First-principles data

monoclinic Ag2 Mn1 S6 Sb2 (C2/m) / DFT-r2SCAN / rms displacement along one axis at 298 K (Ag): 0.133 Å / rms displacement along one axis at 298 K (Mn): 0.118 Å / rms displacement along one axis at 298 K (Sb): 0.104 Å / rms displacement along one axis at 298 K (S): 0.119 Å
orthorhombic F3 K1 O1 V1 (Pnma) / r2SCAN+U / rms displacement along one axis at 298 K (K): 0.129 Å / rms displacement along one axis at 298 K (V): 0.093 Å / rms displacement along one axis at 298 K (O): 0.145 Å / rms displacement along one axis at 298 K (F): 0.123 Å
orthorhombic ytterbium(II) bromide (Pbca) / r2SCAN+rVV10 / rms displacement along one axis at 298 K (Yb): 0.119 Å / rms displacement along one axis at 298 K (Br): 0.126 Å
ZrAl3-type Pd3In (I4/mmm) / DFT-r2SCAN / rms displacement along one axis at 298 K (Pd): 0.081 Å / rms displacement along one axis at 298 K (In): 0.078 Å
orthorhombic Ba2 In1 Se5 Tm1 (Cmc2_1) / r2SCAN+rVV10 / rms displacement along one axis at 298 K (Ba): 0.107 Å / rms displacement along one axis at 298 K (Tm): 0.097 Å / rms displacement along one axis at 298 K (In): 0.114 Å / rms displacement along one axis at 298 K (Se): 0.105 Å
monoclinic K4(CO3)2·3H2O (C2/c) / r2SCAN+rVV10 / rms displacement along one axis at 298 K (K): 0.134 Å / rms displacement along one axis at 298 K (H): 0.187 Å / rms displacement along one axis at 298 K (C): 0.112 Å / rms displacement along one axis at 298 K (O): 0.158 Å
Ti6Ga2O (Fm-3m) / DFT-r2SCAN / rms displacement along one axis at 298 K (Ti): 0.073 Å / rms displacement along one axis at 298 K (Ga): 0.072 Å / rms displacement along one axis at 298 K (O): 0.074 Å
orthorhombic As2 H1 Li1 Sr3 (Pnma) / DFT-r2SCAN / rms displacement along one axis at 298 K (Li): 0.127 Å / rms displacement along one axis at 298 K (Sr): 0.102 Å / rms displacement along one axis at 298 K (As): 0.095 Å / rms displacement along one axis at 298 K (H): 0.159 Å
orthorhombic K2 P2 Pd1 (Cmcm) / r2SCAN+rVV10 / rms displacement along one axis at 298 K (K): 0.157 Å / rms displacement along one axis at 298 K (Pd): 0.120 Å / rms displacement along one axis at 298 K (P): 0.130 Å
α-diplatinum silicide / DFT-r2SCAN / rms displacement along one axis at 298 K (Pt): 0.066 Å / rms displacement along one axis at 298 K (Si): 0.072 Å
hexagonal perovskite Ba3ZnIr2O9 / DFT-r2SCAN / rms displacement along one axis at 298 K (Ba): 0.085 Å / rms displacement along one axis at 298 K (Zn): 0.080 Å / rms displacement along one axis at 298 K (Ir): 0.061 Å / rms displacement along one axis at 298 K (O): 0.094 Å
orthorhombic Ir1 Si1 Ti1 (Pnma) / DFT-r2SCAN / rms displacement along one axis at 298 K (Ti): 0.074 Å / rms displacement along one axis at 298 K (Ir): 0.058 Å / rms displacement along one axis at 298 K (Si): 0.066 Å